Calculated properties

Compound  Case  Functional  Result
wurtzite GaN with Sc on 25% of the cation sites, with the dopants filling whole columns along c  stress-free, Ga36Sc12N48 cell  r2SCAN+rVV10  average effective coordination number of Ga 4.0; mean interatomic distance from Ga to its bonded neighbors 1.953 Å; average effective coordination number of Sc 4.0; mean interatomic distance from Sc to its bonded neighbors 2.078 Å; average effective coordination number of N 3.9; mean interatomic distance from N to its bonded neighbors 1.977 Å
GaN:In (4.17 cat%), layered hexagonal structure with the layers fixed flat  zero pressure, one Ga$_{46}$In$_2$N$_{48}$ SQS  r2SCAN+rVV10  average effective coordination number of Ga 3.5; mean interatomic distance from Ga to its bonded neighbors 1.935 Å; average effective coordination number of In 4.2; mean interatomic distance from In to its bonded neighbors 2.126 Å; average effective coordination number of N 3.4; mean interatomic distance from N to its bonded neighbors 1.940 Å
GaN:Y (8.33 cat%), layered hexagonal structure with the layers fixed flat  +1% biaxial strain relative to the wurtzite phase's (0001) plane, one Ga$_{44}$Y$_4$N$_{48}$ SQS cell  r2SCAN+rVV10  average effective coordination number of Ga 3.1; mean interatomic distance from Ga to its bonded neighbors 1.874 Å; average effective coordination number of Y 4.3; mean interatomic distance from Y to its bonded neighbors 2.189 Å; average effective coordination number of N 3.0; mean interatomic distance from N to its bonded neighbors 1.880 Å
ZrO$_2$ with the monoclinic P21/c structure, Ga acceptors on 12.5% of the cation sublattice, O-site vacancies (3.12%) providing charge compensation  +2% biaxial strain relative to the polar phase's (111) plane, lowest-energy orientation for this phase, one Zr$_{28}$Ga$_4$O$_{62}$ SQS cell  r2SCAN+rVV10  average effective coordination number of Ga 4.9; mean interatomic distance from Ga to its bonded neighbors 1.958 Å; average effective coordination number of Zr 6.5; mean interatomic distance from Zr to its bonded neighbors 2.137 Å; average effective coordination number of O 3.3; mean interatomic distance from O to its bonded neighbors 2.110 Å
zinc blende GaN with Mg on 33.3% of the cation sites and Ta on 16.7% of the cation sites  stress-free, one quasi-random Ga24Mg16Ta8N48 cell  r2SCAN+rVV10  average effective coordination number of Ga 3.8; mean interatomic distance from Ga to its bonded neighbors 1.950 Å; average effective coordination number of Ta 3.9; mean interatomic distance from Ta to its bonded neighbors 1.940 Å; average effective coordination number of Mg 3.9; mean interatomic distance from Mg to its bonded neighbors 2.065 Å
layered hexagonal (held flat) GaN with O on 12.5% of anion sites and compensating vacancies on 4.17% of cation sites  variable-cell relaxation to zero stress, Ga$_{46}$N$_{42}$O$_6$ supercell  r2SCAN+rVV10  average effective coordination number of Ga 3.7; mean interatomic distance from Ga to its bonded neighbors 1.938 Å; average effective coordination number of N 3.6; mean interatomic distance from N to its bonded neighbors 1.941 Å; average effective coordination number of O 2.9; mean interatomic distance from O to its bonded neighbors 1.925 Å
wurtzite GaN with Y on 16.7% of the cation sites  (0001) film at -3% biaxial strain, one quasi-random Ga40Y8N48 cell  r2SCAN+rVV10  average effective coordination number of Ga 4.0; mean interatomic distance from Ga to its bonded neighbors 1.935 Å; average effective coordination number of Y 4.0; mean interatomic distance from Y to its bonded neighbors 2.189 Å; average effective coordination number of N 3.7; mean interatomic distance from N to its bonded neighbors 1.953 Å
antipolar orthorhombic (Pbca) Hf0.5Zr0.5O2 with Ga on 6.25% of the cation sites and compensating vacancies on 1.56% of the O sites  clamped to the polar phase's (001) plane at -3% biaxial strain, in its own lowest orientation, one quasi-random Hf15Zr15Ga2O63 cell  r2SCAN+rVV10  average effective coordination number of Ga 5.2; mean interatomic distance from Ga to its bonded neighbors 1.990 Å; average effective coordination number of Hf 6.8; mean interatomic distance from Hf to its bonded neighbors 2.126 Å; average effective coordination number of Zr 6.6; mean interatomic distance from Zr to its bonded neighbors 2.134 Å
GaN:La (8.33 cat%), layered hexagonal structure with the layers fixed flat  +2% biaxial strain relative to the wurtzite phase's (0001) plane, one Ga$_{44}$La$_4$N$_{48}$ SQS cell  r2SCAN+rVV10  average effective coordination number of Ga 3.3; mean interatomic distance from Ga to its bonded neighbors 1.905 Å; average effective coordination number of La 4.1; mean interatomic distance from La to its bonded neighbors 2.308 Å; average effective coordination number of N 3.1; mean interatomic distance from N to its bonded neighbors 1.904 Å
Gd-doped wurtzite Ga$_{0.75}$Sc$_{0.25}$N with Gd on 4.17% of cation sites  zero pressure, one Ga$_{34}$Sc$_{12}$Gd$_2$N$_{48}$ SQS  r2SCAN+rVV10  average effective coordination number of Ga 4.0; mean interatomic distance from Ga to its bonded neighbors 1.958 Å; average effective coordination number of Sc 4.0; mean interatomic distance from Sc to its bonded neighbors 2.081 Å; average effective coordination number of Gd 4.0; mean interatomic distance from Gd to its bonded neighbors 2.235 Å
Sc-doped wurtzite GaN with Sc on 16.7% of cation sites  (0001) growth plane, -3% biaxial strain, disorder represented by a single quasi-random Ga$_{40}$Sc$_8$N$_{48}$ supercell  r2SCAN+rVV10  average effective coordination number of Ga 4.0; mean interatomic distance from Ga to its bonded neighbors 1.926 Å; average effective coordination number of Sc 4.0; mean interatomic distance from Sc to its bonded neighbors 2.042 Å; average effective coordination number of N 3.9; mean interatomic distance from N to its bonded neighbors 1.940 Å
layered hexagonal (held flat) GaN with Sb on 4.17% of the cation sites  stress-free, one quasi-random Ga46Sb2N48 cell  r2SCAN+rVV10  average effective coordination number of Ga 3.3; mean interatomic distance from Ga to its bonded neighbors 1.918 Å; average effective coordination number of Sb 3.5; mean interatomic distance from Sb to its bonded neighbors 2.121 Å; average effective coordination number of N 3.3; mean interatomic distance from N to its bonded neighbors 1.923 Å
(Ga, Ta) co-doped monoclinic Hf$_{0.5}$Zr$_{0.5}$O$_2$ (P21/c) with 6.25% Ga and 6.25% Ta on the cation sites  zero pressure, one Hf$_{14}$Zr$_{14}$Ga$_2$Ta$_2$O$_{64}$ SQS  r2SCAN+rVV10  average effective coordination number of Ga 5.3; mean interatomic distance from Ga to its bonded neighbors 2.003 Å; average effective coordination number of Hf 6.7; mean interatomic distance from Hf to its bonded neighbors 2.124 Å; average effective coordination number of Zr 6.6; mean interatomic distance from Zr to its bonded neighbors 2.132 Å
wz-GaN:Mg,Zr with 8.33% Mg and 8.33% Zr as percentages of all cation sites  (0001) growth plane, +2% biaxial strain, disorder represented by a single quasi-random Ga$_{40}$Mg$_4$Zr$_4$N$_{48}$ supercell  r2SCAN+rVV10  average effective coordination number of Ga 4.0; mean interatomic distance from Ga to its bonded neighbors 1.968 Å; average effective coordination number of Mg 4.0; mean interatomic distance from Mg to its bonded neighbors 2.086 Å; average effective coordination number of Zr 4.0; mean interatomic distance from Zr to its bonded neighbors 2.077 Å
GaN:Er (50 cat%), layered hexagonal structure with the layers fixed flat  zero pressure, one Ga$_{24}$Er$_{24}$N$_{48}$ SQS  r2SCAN+rVV10  average effective coordination number of Ga 3.6; mean interatomic distance from Ga to its bonded neighbors 1.995 Å; average effective coordination number of Er 4.7; mean interatomic distance from Er to its bonded neighbors 2.270 Å; average effective coordination number of N 3.7; mean interatomic distance from N to its bonded neighbors 2.103 Å
wurtzite polymorph of GaN with As substituting for 2.08 of every 100 anions  variable-cell relaxation to zero stress, Ga$_{48}$N$_{47}$As supercell  r2SCAN+rVV10  average effective coordination number of Ga 4.0; mean interatomic distance from Ga to its bonded neighbors 1.951 Å; average effective coordination number of N 4.0; mean interatomic distance from N to its bonded neighbors 1.949 Å; average effective coordination number of As 4.0; mean interatomic distance from As to its bonded neighbors 2.256 Å
rocksalt-structured GaN with 12.5% of its cation sites taken by Zn and 12.5% by Si  zero pressure, one Ga$_{36}$Zn$_6$Si$_6$N$_{48}$ SQS  r2SCAN+rVV10  average effective coordination number of Ga 5.8; mean interatomic distance from Ga to its bonded neighbors 2.094 Å; average effective coordination number of Si 5.7; mean interatomic distance from Si to its bonded neighbors 1.933 Å; average effective coordination number of Zn 5.8; mean interatomic distance from Zn to its bonded neighbors 2.171 Å
Gd-doped wurtzite GaN with Gd on 8.33% of cation sites  (0001) growth plane, -1% biaxial strain, disorder represented by a single quasi-random Ga$_{44}$Gd$_4$N$_{48}$ supercell  r2SCAN+rVV10  average effective coordination number of Ga 4.0; mean interatomic distance from Ga to its bonded neighbors 1.944 Å; average effective coordination number of Gd 4.0; mean interatomic distance from Gd to its bonded neighbors 2.218 Å; average effective coordination number of N 3.8; mean interatomic distance from N to its bonded neighbors 1.952 Å
Mg-Ti co-doped h-BN-like GaN (8.33% Mg, 8.33% Ti of cation sites), constrained to be planar  zero pressure, one Ga$_{40}$Mg$_4$Ti$_4$N$_{48}$ SQS  r2SCAN+rVV10  average effective coordination number of Ga 3.7; mean interatomic distance from Ga to its bonded neighbors 1.958 Å; average effective coordination number of Mg 4.2; mean interatomic distance from Mg to its bonded neighbors 2.074 Å; average effective coordination number of Ti 4.2; mean interatomic distance from Ti to its bonded neighbors 1.969 Å
h-BN-like layered hexagonal GaN (layers held flat)  epitaxial constraint: wurtzite-phase (0001), biaxial strain -3%  r2SCAN+rVV10  average effective coordination number of Ga 3.2; mean interatomic distance from Ga to its bonded neighbors 1.850 Å; average effective coordination number of N 3.2; mean interatomic distance from N to its bonded neighbors 1.849 Å
GaN:In (33.3 cat%), layered hexagonal structure with the layers fixed flat  -2% biaxial strain relative to the wurtzite phase's (0001) plane, one Ga$_{32}$In$_{16}$N$_{48}$ SQS cell  r2SCAN+rVV10  average effective coordination number of Ga 3.1; mean interatomic distance from Ga to its bonded neighbors 1.849 Å; average effective coordination number of In 3.6; mean interatomic distance from In to its bonded neighbors 2.080 Å; average effective coordination number of N 3.0; mean interatomic distance from N to its bonded neighbors 1.895 Å
Mg-Ti co-doped h-BN-like GaN (16.7% Mg, 16.7% Ti of cation sites), constrained to be planar  zero pressure, one Ga$_{32}$Mg$_8$Ti$_8$N$_{48}$ SQS  r2SCAN+rVV10  average effective coordination number of Ga 4.0; mean interatomic distance from Ga to its bonded neighbors 1.978 Å; average effective coordination number of Mg 4.6; mean interatomic distance from Mg to its bonded neighbors 2.097 Å; average effective coordination number of Ti 4.2; mean interatomic distance from Ti to its bonded neighbors 1.973 Å
GaN:La (16.7 cat%), layered hexagonal structure with the layers fixed flat  0% biaxial strain relative to the wurtzite phase's (0001) plane, one Ga$_{40}$La$_8$N$_{48}$ SQS cell  r2SCAN+rVV10  average effective coordination number of Ga 3.3; mean interatomic distance from Ga to its bonded neighbors 1.895 Å; average effective coordination number of La 4.0; mean interatomic distance from La to its bonded neighbors 2.351 Å; average effective coordination number of N 2.8; mean interatomic distance from N to its bonded neighbors 1.898 Å
wz-GaN:Mg,Nb with 33.3% Mg and 16.7% Nb as percentages of all cation sites  zero pressure, one Ga$_{24}$Mg$_{16}$Nb$_8$N$_{48}$ SQS  r2SCAN+rVV10  average effective coordination number of Ga 3.8; mean interatomic distance from Ga to its bonded neighbors 1.952 Å; average effective coordination number of Nb 3.9; mean interatomic distance from Nb to its bonded neighbors 1.951 Å; average effective coordination number of Mg 3.9; mean interatomic distance from Mg to its bonded neighbors 2.054 Å